Simulation summary

Cs2MnSn3O8 [R3m] by hybrid DFT (HSE06) → calculated E_g (direct) 2.13 eV, calculated band gap with SOC 2.13 eV
Fr4HfS4 [I-42m] by hybrid DFT (HSE06) → calculated E_g (direct) 3.59 eV, calculated band gap with SOC 3.53 eV, calculated SOC-corrected minimum direct gap 3.58 eV
CdO [P4_2/mnm] by DFT (r2SCAN) → calculated E_g (direct) 0.17 eV [experiment: CdO (phase not stated): smallest direct gap = 2.28 eV (100 K, thermoreflectance)]
CuCdBr4 [P2_1/c] by r²SCAN+U+rVV10 → calculated E_g (direct) 1.03 eV
Ra2InNbO6 [Fm-3m] by hybrid DFT (HSE06) → calculated E_g (direct) 5.09 eV, calculated band gap with SOC 5.07 eV, calculated SOC-corrected minimum direct gap 5.09 eV
Pb2Cu(BO3)2 [P2_1/c] by hybrid DFT (HSE06) → calculated E_g (direct) 3.57 eV, calculated band gap with SOC 3.56 eV
BSeF [P3m1] by hybrid DFT (HSE06) → calculated E_g (direct) 5.08 eV, calculated band gap with SOC 3.92 eV, calculated SOC-corrected minimum direct gap 4.95 eV
TlCdCo2Cl8 [P-1] by r²SCAN+U+rVV10 → calculated E_g (direct) 0.10 eV, calculated band gap with SOC 0.07 eV